According to r2SCAN+rVV10, the band of the torsion of OH bonded to Si (one mode per cell) at the reacting site after the step O-H* + HfI4 → O-HfI3* + HI on OH-terminated α-cristobalite SiO2(101) with 4.9 single Si-OH groups per nm² (computational cell 1.6 nm² in area) (remark: not checked against measurements; the product may have lower forms) has an IR band intensity per simulation cell (electric field along the surface normal) of 0.1 km/mol.
At the PBEsol level, the band of the wag of BH2 bonded to two Si (mixed with the antisymmetric Si-B stretch of BH2 bonded to two Si; one mode per cell) at the reacting site after the step BH3(g) + H* → BH2* + H2(g) (at a surface Si atom) on H/Si(001)-(2×1) (computational cell 2.4 nm² in area) (remark: not checked against measurements; other bonds also changed, which the equation doesn't show; the product may have lower forms; rough, from few k-points) shows a total in-plane IR intensity per cell (both components added) of 0.4 km/mol.
At the PBEsol level, the band of the bend of OH bonded to Ga and In (the higher in wavenumber of 2 such; one mode per cell) at the reacting site after the step O-SiH3* + H2O → O-SiH2(OH)* + H2 (earlier: SiH3(NiPr2) binds at O-H and loses NiPr2 as HNiPr2) on amorphous InGaZnO4 with 6.9 OH per nm² (1.2 nm² cell) (remark: not checked against measurements; one small patch, and a learned potential made the glass; the product may have lower forms; rough, from few k-points) shows a total in-plane IR intensity per cell (both components added) of 140 km/mol.
According to PBEsol, the band of the antisymmetric Si-N stretch of N bonded to Hf and two Si (one mode per cell) at the reacting site after the step N-H* + N-HfCl3* → (N)2HfCl2* + HCl (earlier: HfCl4 binds at N-H and loses Cl as HCl) on β-Si3N4(0001) covered with NH2 (6.0 nm⁻²) and NH (6.0 nm⁻²) (computational cell 1.5 nm² in area) (remark: not checked against measurements; another conformer than in r2SCAN+rVV10; the product may have lower forms; rough, from few k-points) has a total in-plane IR intensity per cell (both components added) of 620 km/mol.